Computed values

[rev-vdW-DF2 on r2SCAN+rVV10 geometries] glassy Ta2O5, reaction Ta-O + H2O → Ta-OH + H-O of one molecule with one Ta-O bond, lowest found in a search over such bonds (remark: the same calculation in r2SCAN+rVV10 missed its lab check on reaction energies; a learned potential made the glass; the search is unsure in glasses with a metal; the attacked bond doesn't fully break): reaction energy ΔE referenced to the isolated molecule and the bare glass, negative if favorable = -1.11 eV
[r2SCAN+rVV10] unsupported GaN(110) film (NaCl structure, Fm-3m, 16 cation layers), bare (remark: the same calculation in HSE06 missed its lab check; the k-mesh can miss a band edge): ionization energy (IE) from the bulk VBM to the mean vacuum level of the two faces = 5.67 eV
[r2SCAN on HSE06 geometries] α-quartz SiO2 (P3221), vacancy of Si, charge -3, spin 1/2, about C1 symmetry, nucleus: Si with 4 O at 1.61 to 1.62 Å, part of the defect, 3.88 Å from the atom with the most spin (remark: HSE06, which gave the structure, may spread the hole too far): Voronoi spin population of the atom = 0.000 electrons
[r²SCAN] hcp Ru(0001) / Mo-terminated A15 Mo3Si(001) junction, listed from the bottom up, matched at 15:4 surface cells, strained by up to 1.1%, each crystal's close-packed rows turned from the last one's by 14° (remark: an idealized interface): interface interlayer spacing, Ru below, Mo3Si above = 0.19 Å, nearest-neighbour Ru–Si distance from the lower Ru to the upper Mo3Si = 2.36 Å, nearest-neighbour Ru–Mo distance from the lower Ru to the upper Mo3Si = 2.50 Å
[transition-state theory on rev-vdW-DF2//r2SCAN+rVV10] clean ruthenium (0001) surface, reaction MoO2Cl2 → MoO2Cl* + Cl* at a full inhibitor layer of butanal (bound by butanal → C4H7O* + ½ H2; 3.8 per nm²), less one molecule per cell,, 1.57 nm² cell, gas at 10 Pa (remark: not checked against measurements; the inhibitors move aside, over an unknown barrier; with estimated vibrations): log10 of the forward turnover frequency in s⁻¹ at 400 °C, neglecting the reverse reaction = 4.2
[r²SCAN] a-Ga-Zn-O (Ga:Zn = 1:1) containing an H_i defect (remark: a learned potential made the glass; not checked against measurements; some of its traps are shallow in r2SCAN, and may ionise in a larger cell): standard deviation over sites of the energy difference ΔE (hydroxyl adjacent to two trapped electrons minus hydride) at charge -1 = 0.40 eV
[r2SCAN+rVV10] a Ga dangling bond (backed by three N) near the interface of Si3N4 on GaN(1-100), 0.7 Å into the GaN from interface 1, total charge 0, reaction: Ga• + H2 → Ga-H + H (remark: one path at one site in one model; a doubtful saddle; no saddle lies above both ends; not checked against measurements): energy barrier from the initial state to the transition state = 1.08 eV
[r2SCAN+rVV10] amorphous Al2O3 with 7.2 OH per nm², reaction O-[C2H6ClSi]* + MoCl5 → O-MoCl4* + [C2H6ClSi]Cl at a full inhibitor layer of dichlorodimethylsilane (bound by SiMe2Cl2 + H* → SiC2H6Cl* + HCl; 3.6 per nm²), less one molecule per cell,, 1.11 nm² cell (remark: not checked against measurements; an unconfirmed saddle; one patch of a glass that a learned potential made; the slab has a lower form): transition-state energy referenced to the reactants at infinite separation = 0.67 eV, energy barrier with respect to the adsorbed state = 1.32 eV
[r²SCAN] wurtzite GaN with Mg on 4.17% of the cation sites and Zr on 4.17% of the cation sites, stress-free, one quasi-random Ga44Mg2Zr2N48 cell, single domain (remark: not checked against measurements): elastic stiffness constant C11 = 338 GPa, elastic stiffness constant C12 = 132 GPa, elastic stiffness constant C13 = 101 GPa, elastic stiffness constant C33 = 358 GPa, elastic stiffness constant C44 = 91 GPa
[PBEsol ΔSCF on r2SCAN+rVV10 geometries] p(2×2) asymmetric-dimer reconstruction of clean Si(100), Cl atom (bonded to Zr; one of 2 alike) of intact adsorbed ZrCl4, coverage 0.85 per nm² (remark: not checked against measurements; partly dissociated, with a bond stretched by over 18%; at best metastable, as a reacted form is lower): Cl 2p3/2 core-level shift with respect to Zr-bound Cl in gaseous ZrCl4 = -2.83 eV
[PBE0-D3(BJ)//ωB97X-D3(BJ)] the gas-phase dissociative ionization e⁻ + W(CO)2(PH3) → W(CO)(PH3)⁺ + CO + 2 e⁻ (remark: not checked against measurements): thermochemical threshold Eth(0 K) = 9.28 eV
[r2SCAN+rVV10] fluorinated wurtzite ZnO(10-10) with 11.9 F/nm², ligand transfer F* + GaCl3 → Cl* + GaFCl2, which hands Cl to a top Zn atom (originally bonded to 4 F and 1 O), 1.34 nm² cell (remark: this method missed its lab check on barriers; a higher saddle may lie on the way; a lower path may exist; a surface atom is also pulled from its site; the barrier may be largely the molecule's release from another site; the surface is metastable, as it has a lower form): reaction barrier with respect to the adsorbed reactant = 0.85 eV, energy of the TS referenced to the separated reactants = -0.55 eV, reverse barrier from the adsorbed products = 0.97 eV